Simulation summary

PET-OMAD-S (machine-learned potential) run on BiHg2Ba4AsSb2 in Pm (remark: doubtful: the cell and its end members may not have kept one structure) finished: ΔE_mix vs. P21/m Ba2HgAsSb and P21/m Ba2HgBiSb = 10.14 meV/atom